| crystal | case | theory | remark | result |
|---|---|---|---|---|
| 4H-silicon carbide | Be_Si–Cl_C complex, at the h site of C and the k site of Si, spin moment 1 μB in charge state 0 and 0 μB in charge state -1 | DD-r2SCAN | depends on the cell's size | mass-weighted displacement ΔQ between the charge states (0/-1) 1.02 amu^½ Å; largest displacement of an atom between the charge states (0/-1) 0.13 Å |
| monoclinic hafnia | C_O–Vac_O complex, O sites with 3 Hf ligands, mean bond length 2.08 Å, and 3 Hf ligands, mean bond length 2.08 Å, net spin moment 1 μB when the charge is +3 and 0 μB when it is +2, metastable geometry at charge +2 | HISS | it has rearranged away from the named sites; one charge is never the lowest (negative U) | mass-weighted displacement ΔQ between the charge states (+3/+2) 3.74 amu^½ Å; largest displacement of an atom between the charge states (+3/+2) 0.21 Å |
| sapphire (aluminum oxide) | N_O–Vac_O complex, μ_tot(q = +1) = 0 μB, μ_tot(q = 0) = 1 μB | DD-r2SCAN | - | mass-weighted displacement ΔQ between the charge states (+1/0) 1.89 amu^½ Å; largest displacement of an atom between the charge states (+1/0) 0.20 Å |